Computed values

Tl2WO6 (Aea2, no. 41) by DFT-r2SCAN -> shallow-donor binding energy in the hydrogenic effective-mass approximation 9.4 meV, hydrogenic donor radius 38.2 Å, static dielectric constant for point-charge screening 20.1
Na3GeTe3 (P21/c) by r2SCAN+rVV10 -> shallow-donor binding energy in the hydrogenic effective-mass approximation 61.42 meV, hydrogenic donor radius 9.9 Å, static dielectric constant for point-charge screening 12.4
Ba2ZnS3 (Pnma, no. 62) by DFT-r2SCAN -> shallow-donor binding energy in the hydrogenic effective-mass approximation 80.3 meV, hydrogenic donor radius 7.4 Å, static dielectric constant for point-charge screening 12.6
SrLuCuS3 (Cmcm, no. 63) by DFT-r2SCAN -> shallow-donor binding energy in the hydrogenic effective-mass approximation 53.4 meV, hydrogenic donor radius 9.4 Å, static dielectric constant for point-charge screening 14.4
tin disulfide (I-42d, no. 122) by r2SCAN+rVV10 -> shallow-donor binding energy in the hydrogenic effective-mass approximation 58.9 meV, hydrogenic donor radius 13.5 Å, static dielectric constant for point-charge screening 9.2
AgHgZnGaSe4 (I-4, no. 82) by r2SCAN+rVV10 -> shallow-donor binding energy in the hydrogenic effective-mass approximation 5.2 meV, hydrogenic donor radius 101.4 Å, static dielectric constant for point-charge screening 13.7
HgZn4S5 (I-4) by DFT-r2SCAN -> shallow-donor binding energy in the hydrogenic effective-mass approximation 25.6 meV, hydrogenic donor radius 27.4 Å, static dielectric constant for point-charge screening 10.3
Sn4TeSe3 (Cmc21, no. 36) by r2SCAN+rVV10 -> shallow-donor binding energy in the hydrogenic effective-mass approximation 4.4 meV, hydrogenic donor radius 48.5 Å, static dielectric constant for point-charge screening 32.8
CaMgTeSe (R3m, no. 160) by r2SCAN+rVV10 -> shallow-donor binding energy in the hydrogenic effective-mass approximation 36.0 meV, hydrogenic donor radius 13.9 Å, static dielectric constant for point-charge screening 14.4
rock-salt MgS (Fm-3m) by r2SCAN+rVV10 -> shallow-donor binding energy in the hydrogenic effective-mass approximation 32.3 meV, hydrogenic donor radius 16.0 Å, static dielectric constant for point-charge screening 13.8
strontium orthoborate (R-3c, no. 167) by DFT-r2SCAN -> shallow-donor binding energy in the hydrogenic effective-mass approximation 120.68 meV, hydrogenic donor radius 6.8 Å, static dielectric constant for point-charge screening 9.4
Zn4In3Ga3As6Te4 (Pc, no. 7) by r2SCAN+rVV10 -> shallow-donor binding energy in the hydrogenic effective-mass approximation 4.9 meV, hydrogenic donor radius 113.2 Å, static dielectric constant for point-charge screening 12.9
AuScO2 (P63/mmc, no. 194) by DFT-r2SCAN -> shallow-donor binding energy in the hydrogenic effective-mass approximation 73.3 meV, hydrogenic donor radius 7.0 Å, static dielectric constant for point-charge screening 13.4
HgCdSi2As4 (Pc, no. 7) by DFT-r2SCAN -> shallow-donor binding energy in the hydrogenic effective-mass approximation 2.9 meV, hydrogenic donor radius 148.7 Å, static dielectric constant for point-charge screening 16.5
double perovskite Ba2CaTeO6 by DFT-r2SCAN -> shallow-donor binding energy in the hydrogenic effective-mass approximation 35.88 meV, hydrogenic donor radius 11.8 Å, static dielectric constant for point-charge screening 17.1
CsK3LaBi3S8 (R-3m, no. 166) by r2SCAN+rVV10 -> shallow-donor binding energy in the hydrogenic effective-mass approximation 7.2 meV, hydrogenic donor radius 25.8 Å, static dielectric constant for point-charge screening 42.4
Cd2SF2 (P42/nmc) by r2SCAN+rVV10 -> shallow-donor binding energy in the hydrogenic effective-mass approximation 28.8 meV, hydrogenic donor radius 19.8 Å, static dielectric constant for point-charge screening 12.9
hafnium germanate (P21/c, no. 14) by DFT-r2SCAN -> shallow-donor binding energy in the hydrogenic effective-mass approximation 36.7 meV, hydrogenic donor radius 12.1 Å, static dielectric constant for point-charge screening 16.0
γ-germanium nitride by DFT-r2SCAN -> shallow-donor binding energy in the hydrogenic effective-mass approximation 28.3 meV, hydrogenic donor radius 16.7 Å, static dielectric constant for point-charge screening 15.0
LuAcSe3 (Pnma) by r2SCAN+rVV10 -> shallow-donor binding energy in the hydrogenic effective-mass approximation 50.2 meV, hydrogenic donor radius 8.2 Å, static dielectric constant for point-charge screening 17.7
CsRb3Cd4Cl12 (Pm) by r2SCAN+rVV10 -> shallow-donor binding energy in the hydrogenic effective-mass approximation 89.28 meV, hydrogenic donor radius 9.8 Å, static dielectric constant for point-charge screening 9.1
cadmium germanium nitride (I-42d, no. 122) by DFT-r2SCAN -> shallow-donor binding energy in the hydrogenic effective-mass approximation 15.5 meV, hydrogenic donor radius 39.8 Å, static dielectric constant for point-charge screening 11.7
NaSr3Be3(BO3)3F4 (R3m, no. 160) by DFT-r2SCAN -> shallow-donor binding energy in the hydrogenic effective-mass approximation 194.94 meV, hydrogenic donor radius 5.1 Å, static dielectric constant for point-charge screening 8.1
Dy3Sc2Ga3O12 garnet by DFT-r2SCAN -> shallow-donor binding energy in the hydrogenic effective-mass approximation 35.42 meV, hydrogenic donor radius 13.6 Å, static dielectric constant for point-charge screening 14.9